Calculated properties

With r2SCAN, we obtain for LaMgPdSn2 (I-4m2) a plasma energy of 3.57 eV, an rms Fermi velocity ⟨v_F²⟩^(1/2) of 6.64 ×10⁵ m/s, an electrical resistivity times electron MFP of 27.0 ×10⁻¹⁶ Ω m², a smallest intraband plasma frequency of 3.01 eV, a ħω_p (max) of 3.82 eV and a product of resistivity and electron mean free path along the most favourable axis of 25.2 ×10⁻¹⁶ Ω m².
With r2SCAN, we obtain for AlGa5V4 (#83) a plasma energy of 2.75 eV, an rms Fermi velocity ⟨v_F²⟩^(1/2) of 2.95 ×10⁵ m/s, an electrical resistivity times electron MFP of 21.1 ×10⁻¹⁶ Ω m², a smallest intraband plasma frequency of 2.48 eV, a ħω_p (max) of 3.22 eV and a product of resistivity and electron mean free path along the most favourable axis of 15.7 ×10⁻¹⁶ Ω m².
With r2SCAN, we obtain for La3Au4Zn7 (C2/m) a plasma energy of 3.38 eV, an rms Fermi velocity ⟨v_F²⟩^(1/2) of 4.38 ×10⁵ m/s, an electrical resistivity times electron MFP of 20.5 ×10⁻¹⁶ Ω m², a smallest intraband plasma frequency of 2.67 eV, a ħω_p (max) of 4.27 eV and a product of resistivity and electron mean free path along the most favourable axis of 13.8 ×10⁻¹⁶ Ω m².
With r2SCAN, we obtain for TiV3W2 (#164) a plasma energy of 2.74 eV, an rms Fermi velocity ⟨v_F²⟩^(1/2) of 2.84 ×10⁵ m/s, an electrical resistivity times electron MFP of 20.5 ×10⁻¹⁶ Ω m², a smallest intraband plasma frequency of 2.18 eV, a ħω_p (max) of 2.99 eV and a product of resistivity and electron mean free path along the most favourable axis of 18.0 ×10⁻¹⁶ Ω m².